{"compound": "Mg5CdS6", "space_group": "P31m", "method": "r²SCAN+U, scaled to measurement", "Mn²⁺ emission energy (r2SCAN+U) [eV]": 2.35}
{"compound": "CaSi(BO3)2", "space_group": "R-3", "method": "r²SCAN+U, scaled to measurement", "Mn²⁺ emission energy (r2SCAN+U) [eV]": 2.34}
{"compound": "fersmite (CaNb2O6)", "method": "r²SCAN+U, scaled to measurement", "Mn²⁺ emission energy (r2SCAN+U) [eV]": 1.95}
{"compound": "NaMgF3", "space_group": "Cmcm", "method": "r²SCAN+U, scaled to measurement", "Mn²⁺ emission energy (r2SCAN+U) [eV]": 1.96}
{"compound": "ordered Mg0.75Zn0.25S", "space_group": "Pm-3m", "method": "r²SCAN+U, scaled to measurement", "Mn²⁺ emission energy (r2SCAN+U) [eV]": 1.54}
{"compound": "Ca3Ga3Ge2TaO14", "space_group": "P321", "method": "r²SCAN+U, scaled to measurement", "Mn²⁺ emission energy (r2SCAN+U) [eV]": 2.10}
{"compound": "post-titanite CaGe2O5", "method": "r²SCAN+U, scaled to measurement", "Mn²⁺ emission energy (r2SCAN+U) [eV]": 2.32}
{"compound": "ZnBeSi2N4", "space_group": "I-4", "method": "r²SCAN+U, scaled to measurement", "Mn²⁺ emission energy (r2SCAN+U) [eV]": 2.07}
{"compound": "Mg2Ge3O8", "space_group": "P4332", "method": "r²SCAN+U, scaled to measurement", "Mn²⁺ emission energy (r2SCAN+U) [eV]": 2.39}
{"compound": "ZnZrN2", "space_group": "Pna21", "method": "r²SCAN+U, scaled to measurement", "remark": "relaxed in a mixed state, so perhaps too high", "Mn²⁺ emission energy (r2SCAN+U) [eV]": 2.15}
{"compound": "scheelite-type CaZnF4", "method": "r²SCAN+U, scaled to measurement", "Mn²⁺ emission energy (r2SCAN+U) [eV]": 2.28}
{"compound": "ZnBeGe2N4", "space_group": "I-4", "method": "r²SCAN+U, scaled to measurement", "Mn²⁺ emission energy (r2SCAN+U) [eV]": 2.17}
{"compound": "AgMg2GaS4", "space_group": "Pmn2_1", "method": "r²SCAN+U, scaled to measurement", "Mn²⁺ emission energy (r2SCAN+U) [eV]": 2.14}
{"compound": "ZnTiN2", "space_group": "Pna2_1", "method": "r²SCAN+U, scaled to measurement", "remark": "relaxed in a mixed state, so perhaps too high", "Mn²⁺ emission energy (r2SCAN+U) [eV]": 2.22}
{"compound": "Mg4Al6O13", "space_group": "I-43m", "method": "r²SCAN+U, scaled to measurement", "Mn²⁺ emission energy (r2SCAN+U) [eV]": 2.49}
{"compound": "CaZrGeO5", "space_group": "P-1", "method": "r²SCAN+U, scaled to measurement", "Mn²⁺ emission energy (r2SCAN+U) [eV]": 1.98}
{"compound": "ZnHfN2", "space_group": "Pna2_1", "method": "r²SCAN+U, scaled to measurement", "remark": "relaxed in a mixed state, so perhaps too high", "Mn²⁺ emission energy (r2SCAN+U) [eV]": 2.28}
{"compound": "double perovskite Ca3TeO6", "method": "r²SCAN+U, scaled to measurement", "Mn²⁺ emission energy (r2SCAN+U) [eV]": 2.16}
{"compound": "Ca(OH)Cl", "space_group": "P6_3mc", "method": "r²SCAN+U, scaled to measurement", "Mn²⁺ emission energy (r2SCAN+U) [eV]": 2.02}
{"compound": "BaSr2MgSi2O8", "space_group": "P-3m1", "method": "r²SCAN+U, scaled to measurement", "Mn²⁺ emission energy (r2SCAN+U) [eV]": 1.91}
{"compound": "BaSr2Ca2F10", "space_group": "R-3m", "method": "r²SCAN+U, scaled to measurement", "Mn²⁺ emission energy (r2SCAN+U) [eV]": 2.40}
{"compound": "Li2ZnSiS4", "space_group": "Pna2_1", "method": "r²SCAN+U, scaled to measurement", "Mn²⁺ emission energy (r2SCAN+U) [eV]": 2.32}
{"compound": "ZnC2S2O6F6", "space_group": "R-3", "method": "r²SCAN+U, scaled to measurement", "Mn²⁺ emission energy (r2SCAN+U) [eV]": 1.97}
{"compound": "spinel ZnSc2O4", "method": "r²SCAN+U, scaled to measurement", "Mn²⁺ emission energy (r2SCAN+U) [eV]": 2.59}